Calculated properties

Ba2O6TiZr (#123) | SCAN | hole conductivity effective mass (directional harmonic mean): 1.351 m_0